A neutral P-on-Ni antisite in Nb4NiP [P4/mcc] (24-atom cell) was studied in HSE06, where its density of states within about 0.4 eV of the Fermi level equals 0.575 states/eV per atom.

Within HSE12s, iridium incorporated on the platinum sublattice (Ir_Pt) in fluorite-type Al2Pt [Fm-3m] (1 in 8) is found to have a density of states within about 0.4 eV of the Fermi level of 0.347 states/eV per atom.